Calculated properties

## pristine Mo(110), O atom (bonded to H and C, and to 2 Mo of the surface) of intact adsorbed hexafluoroacetylacetone (enol), coverage 0.89 per nm²
RPBE ΔSCF on r2SCAN+rVV10 geometries results
remark: not checked against measurements
core-level O 1s binding-energy shift (relative to O bonded to H and C in gaseous Hhfac, after adding the adsorbate-free surface's work function): -1.95 eV

## amorphous InGaZnO4 of low density (5.24 g/cm³), O atom (of a hydroxyl; neighbours Zn at 2.03 Å (which has 4 O), Zn at 2.08 Å (4 O), Zn at 2.10 Å (4 O); H at 0.966 Å; 0.97 Å from the defect) at interstitial H (charge +1; as a hydroxyl; nearest metals Zn at 2.7 Å, Zn at 2.7 Å, Zn at 2.7 Å, Zn at 3.5 Å and In at 3.8 Å)
r2SCAN ΔSCF results
remark: a learned potential made the glass; without the cell's charged background, about 0.2 eV higher per unit of positive charge
core-level O 1s binding-energy shift (relative to its element's mean in the defect-free film): 1.88 eV

## pristine Co(0001), O atom (in C8H10O2Ru; bonded to C, and to Co of the surface; one of 2 alike) of the adsorbed product of the step Ru(dmbd)(CO)3 → Ru(dmbd)(CO)2* + CO* (dmbd = 2,3-dimethylbutadiene), coverage 1.19 per nm²
RPBE ΔSCF on r2SCAN+rVV10 geometries results
remark: not checked against measurements; the product may have lower forms
core-level O 1s binding-energy shift (relative to O bonded to C in gaseous Ru(dmbd)(CO)3, after adding the adsorbate-free surface's work function): -3.36 eV

## beta-Ga₂O₃ (C2/m, #12), (F_O–V_O) defect complex, charge +1, on the O site with 3 Ga at 1.84 to 1.94 Å, atom: O with 4 Ga at 1.89 to 2.06 Å, 2.6 Å from the defect
HSE06 ΔSCF on r2SCAN geometries results
remark: such values missed their lab check
core-level O 1s binding-energy shift (relative to the same site in the perfect crystal): 0.58 eV
core-level O 1s binding-energy shift (relative to the mean over O's sites in the perfect crystal): 0.68 eV

## bare Ru(0001), O atom (bonded to H and C, and to Ru of the surface) of intact adsorbed iPrOH, coverage 0.99 per nm²
r2SCAN ΔSCF on r2SCAN+rVV10 geometries results
remark: not checked against measurements
core-level O 1s binding-energy shift (relative to O bonded to H and C in gaseous iPrOH, after adding the adsorbate-free surface's work function): -0.65 eV
initial-state part of the O 1s shift (relative to O bonded to H and C in gaseous iPrOH, after adding the adsorbate-free surface's work function): 2.57 eV
final-state (screening) part of the O 1s shift (relative to O bonded to H and C in gaseous iPrOH, after adding the adsorbate-free surface's work function): -3.22 eV

## rutile GeO₂, (Al_Ge–V_O) defect complex, charge -1, atom: O with 1 Al at 1.86 Å and 2 Ge at 1.87 to 1.89 Å, 1.9 Å from the defect
r2SCAN ΔSCF results
remark: such values missed their lab check
core-level O 1s binding-energy shift (relative to the perfect crystal): -0.52 eV
initial-state part of the O 1s shift (relative to the perfect crystal): -0.64 eV
final-state (screening) part of the O 1s shift (relative to the perfect crystal): 0.12 eV

## layer of (001)-oriented m-HfO₂ with an amorphous SiO₂ underlayer, O atom (bonded to 1 Si at 1.66 Å and 2 Hf at 2.16 to 2.35 Å; 3.1 Å from the defect's centre; 0.4 Å into the monoclinic HfO2 from the interface) at an O vacancy (charge +2; 1.8 Å into the monoclinic HfO2 from the interface) in a stack
r2SCAN ΔSCF on HSE06 geometries results
remark: atoms' shifts narrowly missed their lab check; one small model of the interface; atoms move off their sites
core-level O 1s binding-energy shift (relative to the mean line inside the monoclinic HfO2 without the defect): 1.54 eV

## amorphous oxide with a metal composition of In:Ga:Zn = 4:1:1, O atom (of a hydroxyl; neighbours Zn at 2.10 Å (which has 4 O), In at 2.17 Å (5 O), In at 2.27 Å (5 O); H at 1.012 Å; 1.01 Å from the defect) at an O vacancy holding two H (charge +2; as one H on metal and a hydroxyl; the missing O was bonded to 3 In and 1 Zn; nearest metals Zn at 1.9 Å, In at 2.1 Å, In at 2.2 Å, In at 2.4 Å and In at 3.6 Å)
HSE06 ΔSCF on r2SCAN geometries results
remark: a learned potential made the glass; without the cell's charged background, about 0.2 eV higher per unit of positive charge
core-level O 1s binding-energy shift (relative to its element's mean in the defect-free film): 1.29 eV

## amorphous GaZnO_x (Ga/Zn = 1/5), O atom (neighbours Zn at 1.91 Å (which has 3 O), Zn at 1.94 Å (3 O), Zn at 1.95 Å (5 O), Zn at 1.95 Å (4 O); 2.49 Å from the defect) at an O vacancy holding one H (charge -1; as H on metal; the missing O was bonded to 4 Zn; nearest metals Zn at 1.4 Å, Zn at 1.6 Å, Zn at 1.8 Å, Zn at 2.2 Å and Zn at 3.6 Å)
HSE06 ΔSCF on r2SCAN geometries results
remark: not checked against measurements; a learned potential made the glass; metals trap two of the electrons, and in HSE06 such forms are almost never as stable as charge +1; without the cell's charged background, about 0.2 eV higher per unit of positive charge
core-level O 1s binding-energy shift (relative to its element's mean in the defect-free film): -0.33 eV

## SiO2 on Si(001) under 1.5% biaxial tension, O atom (bonded to 2 Si at 1.63 Å with an angle of 151°; 6.0 Å from the defect's centre; 5.0 Å into the amorphous SiO2 from the interface) at interstitial H (charge +1; 4.7 Å into the amorphous SiO2 from the interface) in a stack
PBEsol ΔSCF on HSE06 geometries results
remark: atoms' shifts narrowly missed their lab check; one small model of the interface
core-level O 1s binding-energy shift (relative to the mean line inside the amorphous SiO2 without the defect): 0.52 eV
initial-state part of the O 1s shift (relative to the mean line inside the amorphous SiO2 without the defect): 0.60 eV
final-state (screening) part of the O 1s shift (relative to the mean line inside the amorphous SiO2 without the defect): -0.08 eV

## amorphous In-Zn oxide (In:Zn = 2:1), O atom (neighbours In at 2.05 Å (which has 4 O), In at 2.16 Å (6 O), In at 2.38 Å (6 O), In at 2.41 Å (6 O); 1.82 Å from the defect) at an O vacancy (charge +2; the missing O was bonded to 3 In; nearest metals In at 2.2 Å, In at 2.4 Å, In at 2.6 Å, In at 3.2 Å and Zn at 3.3 Å)
r2SCAN ΔSCF results
remark: not checked against measurements; a learned potential made the glass; without the cell's charged background, about 0.2 eV higher per unit of positive charge
core-level O 1s binding-energy shift (relative to its element's mean in the defect-free film): 0.46 eV

## amorphous oxide with a metal composition of In:Ga:Zn = 2:3:1, O atom (neighbours Ga at 1.92 Å (which has 5 O), Ga at 1.94 Å (5 O), Zn at 2.03 Å (4 O), In at 2.43 Å (6 O)), defect-free, quenched sample 1
r2SCAN ΔSCF results
remark: not checked against measurements; a learned potential made the glass
core-level O 1s binding-energy shift (relative to its element's mean in the defect-free film): 0.00 eV

## amorphous In-Ga-Zn oxide (In:Ga:Zn = 1:3:2), O atom (neighbours In at 2.11 Å (which has 5 O), Ga at 2.12 Å (5 O), Zn at 2.18 Å (5 O), In at 2.24 Å (3 O); 2.36 Å from the defect) at an O vacancy holding one H (charge -1; as H on metal; the missing O was bonded to 2 In, 1 Ga and 1 Zn; nearest metals In at 2.0 Å, In at 2.2 Å, Ga at 2.2 Å, Zn at 2.3 Å and Ga at 3.5 Å)
r2SCAN ΔSCF results
remark: not checked against measurements; a learned potential made the glass; metals trap two of the electrons, and in HSE06 such forms are almost never as stable as charge +1; without the cell's charged background, about 0.2 eV higher per unit of positive charge
core-level O 1s binding-energy shift (relative to its element's mean in the defect-free film): -1.09 eV

## amorphous In-Ga-Zn oxide (In:Ga:Zn = 1:1:4), O atom (neighbours Zn at 1.96 Å (which has 4 O), Zn at 1.97 Å (4 O), Zn at 2.01 Å (4 O), In at 2.22 Å (6 O)), defect-free, quenched sample 1
r2SCAN ΔSCF results
remark: not checked against measurements; a learned potential made the glass
core-level O 1s binding-energy shift (relative to its element's mean in the defect-free film): -0.29 eV

## hydroxylated hexagonal La2O3(0001), with 10.0 OH per nm², surface O atom (bonded to H and 2 La, and to Zr of the adsorbate; donating an H bond to O; 0.1 Å above the adsorbate-free surface's top heavy atom) beside the adsorbed product of the step O-H* + ZrCp(NMe2)3 → O-Zr(C5H5)(NMe2)2* + HNMe2, coverage 0.83 per nm²
HSE06 ΔSCF on r2SCAN+rVV10 geometries results
remark: its lab check passed, but had no case like this; one of several forms of this termination; the surface is metastable, as it has a lower form; the substrate's O line converged slowly; the product may have lower forms; a little less sure, as it converged slowly
core-level O 1s binding-energy shift (relative to the substrate's own line): 2.56 eV

## amorphous oxide with a metal composition of In:Ga:Zn = 1:1:2, O atom (of a hydroxyl; neighbours Zn at 2.01 Å (which has 4 O), Zn at 2.08 Å (5 O), In at 2.36 Å (6 O); H at 0.970 Å; 0.97 Å from the defect) at interstitial H (charge +1; as a hydroxyl; nearest metals Zn at 2.4 Å, Zn at 2.6 Å, Zn at 2.9 Å, In at 2.9 Å and In at 3.4 Å)
LAK ΔSCF on r2SCAN geometries results
remark: a learned potential made the glass; without the cell's charged background, about 0.2 eV higher per unit of positive charge
core-level O 1s binding-energy shift (relative to its element's mean in the defect-free film): 2.09 eV

## amorphous oxide with a metal composition of In:Ga:Zn = 3:2:1, O atom (of a hydroxyl; neighbours Zn at 2.05 Å (which has 5 O), In at 2.16 Å (6 O), In at 2.63 Å (6 O); H at 0.975 Å; 0.97 Å from the defect) at interstitial H (charge +1; as a hydroxyl; nearest metals Zn at 2.4 Å, Ga at 2.5 Å, In at 2.6 Å, In at 2.9 Å and Ga at 3.0 Å)
HSE06 ΔSCF on r2SCAN geometries results
remark: a learned potential made the glass; without the cell's charged background, about 0.2 eV higher per unit of positive charge
core-level O 1s binding-energy shift (relative to its element's mean in the defect-free film): 1.16 eV

## amorphous In-Ga oxide (In:Ga = 3:1), O atom (neighbours Ga at 1.83 Å (which has 4 O), In at 2.10 Å (5 O), In at 2.13 Å (5 O); 3.0 Å from the defect) at an O vacancy holding one H (charge +1; as H on metal; the missing O was bonded to 3 In and 1 Ga; nearest metals Ga at 1.7 Å, In at 2.2 Å, In at 2.5 Å, Ga at 3.3 Å and In at 3.4 Å)
LAK ΔSCF on r2SCAN geometries results
remark: not checked against measurements; a learned potential made the glass; without the cell's charged background, about 0.2 eV higher per unit of positive charge
core-level O 1s binding-energy shift (relative to its element's mean in the defect-free film): 0.01 eV

## amorphous Ga-Zn oxide (Ga:Zn = 1:2), O atom (neighbours Zn at 1.86 Å (which has 3 O), Ga at 1.87 Å (4 O), Ga at 1.97 Å (4 O); 2.21 Å from the defect) at an O vacancy (charge +2; the missing O was bonded to 1 Ga and 3 Zn; nearest metals Ga at 2.1 Å, Zn at 2.2 Å, Zn at 2.4 Å, Zn at 3.1 Å and Zn at 3.1 Å)
LAK ΔSCF on r2SCAN geometries results
remark: not checked against measurements; a learned potential made the glass; without the cell's charged background, about 0.2 eV higher per unit of positive charge
core-level O 1s binding-energy shift (relative to its element's mean in the defect-free film): 0.63 eV

## TiN(001)/a-Al₂O₃/TiN(001) stack with 5.2 extra O atoms per nm², O atom (bonded to 4 Al at 1.79 to 2.16 Å; 3.9 Å into the amorphous Al2O3 from the electrode's outer plane) in a stack
PBEsol ΔSCF on r2SCAN geometries results
remark: atoms' shifts narrowly missed their lab check; one small model of the interface; the stack has a lower, rebuilt form; the shift's zero is unsure by a few tenths of an eV
core-level O 1s binding-energy shift (relative to the mean line 3 to 5.5 Å from the metal in the amorphous Al2O3): 0.98 eV
initial-state part of the O 1s shift (relative to the mean line 3 to 5.5 Å from the metal in the amorphous Al2O3): 1.09 eV
final-state (screening) part of the O 1s shift (relative to the mean line 3 to 5.5 Å from the metal in the amorphous Al2O3): -0.11 eV

## o-phase Hf₀.₅Zr₀.₅O₂ with W(001) top and bottom electrodes and 6.0 added O per nm², O atom (bonded to 2 Hf at 2.06 to 2.21 Å and 2 Zr at 2.22 to 2.66 Å; 2.1 Å from the defect's centre; 4.0 Å into the orthorhombic Hf0.5Zr0.5O2 from the electrode's outer plane that the polarization points away from) at an O vacancy (3.9 Å into the orthorhombic Hf0.5Zr0.5O2 from the electrode's outer plane that the polarization points away from) in a stack
PBEsol ΔSCF on r2SCAN geometries results
remark: atoms' shifts narrowly missed their lab check; one small model of the interface; the stack has a lower, rebuilt form; includes a wider rearrangement of the stack
core-level O 1s binding-energy shift (relative to the same atom without the defect): 0.43 eV
initial-state part of the O 1s shift (relative to the same atom without the defect): 0.54 eV
final-state (screening) part of the O 1s shift (relative to the same atom without the defect): -0.11 eV

## zinc-blende AlAs (F-43m), O on As's site, charge -1, atom: O with 3 Al at 1.84 to 1.98 Å, part of the defect
PBEsol ΔSCF on r2SCAN geometries results
remark: such values missed their lab check
core-level O 1s binding-energy shift (relative to O on As's site at charge +1): -1.17 eV

## dehydrated a-SiO₂ surface carrying free OH groups (1.4 per nm²) alongside strained, exposed Si atoms, O atom (bonded to C, and to Si of the surface) of intact adsorbed tBuCOOH, coverage 0.69 per nm²
r2SCAN ΔSCF on r2SCAN+rVV10 geometries results
remark: not checked against measurements; one small patch, and a learned potential made the glass; the surface is metastable, as it has a lower form; at best metastable, as a reacted form is lower
core-level O 1s binding-energy shift (relative to O bonded to C in gaseous tBuCOOH): 1.90 eV
initial-state part of the O 1s shift (relative to O bonded to C in gaseous tBuCOOH): 2.90 eV
final-state (screening) part of the O 1s shift (relative to O bonded to C in gaseous tBuCOOH): -1.00 eV

## amorphous oxide with a metal composition of In:Ga:Zn = 1:3:6, O atom (neighbours Zn at 1.85 Å (which has 3 O), Zn at 1.90 Å (4 O), Zn at 1.94 Å (4 O); 2.81 Å from the defect) at an O vacancy (charge 0; the missing O was bonded to 1 In, 1 Ga and 1 Zn; nearest metals Ga at 1.7 Å, In at 1.8 Å, Zn at 2.5 Å, Zn at 3.3 Å and Zn at 3.5 Å)
LAK ΔSCF on r2SCAN geometries results
remark: not checked against measurements; a learned potential made the glass
core-level O 1s binding-energy shift (relative to its element's mean in the defect-free film): -0.30 eV